Compound  Method  Remark  Result
melt-quenched amorphous 71HfO2·16.1La2O3·12.9Ta2O5  r2SCAN+rVV10  a learned potential made the glass  mass per unit volume 8.370 g/cm³; elastic modulus 120.529 GPa; mean coordination of the cations 6.578; bond length (mean) 2.206 Å; formation energy -3.613 eV per atom
melt-quenched amorphous Hf0.54Si0.25Al0.21O1.153N0.494  r2SCAN+rVV10  a learned potential made the glass; this method failed its lab check; its conductivities tend to be low  thermal conductivity (Allen-Feldman, 300 K) 0.752 W m⁻¹ K⁻¹; thermal diffusivity D at T = 300 K 0.316 mm²/s
melt-quenched amorphous 60ZrO2·27SiO2·13SrO  r2SCAN+rVV10  a learned potential made the glass  average Born effective charge of O -2.26 e; average Born effective charge of Si 3.47 e; average Born effective charge of Sr 2.62 e; average Born effective charge of Zr 4.95 e
amorphous Ge28Si8Te64  r2SCAN with HSE06's shift  a learned potential made the glass  refractive index at 1550 nm 3.980